Computed values

Cl adsorbed on Si-terminated IrSi(011), in the b < a < c setting, Cl surface density 1.3 atoms/nm², global-minimum site; rev-vdW-DF2; Δz of Cl from the topmost clean-surface atoms (positive outward) 2.24 angstrom; nearest-neighbor Cl–Si distance 2.08 angstrom; Cl Bader charge -0.71 e